First-principles data

- Ag diffusion in the Ru bulk: RPBE (remark: the same calculation in r2SCAN missed its lab check) relative energy of substitutional Ag, referenced to the most stable Ag state there 0.00 eV, ΔE(Ag_Ru–V_Ru) vs. the lowest-energy Ag configuration there 2.28 eV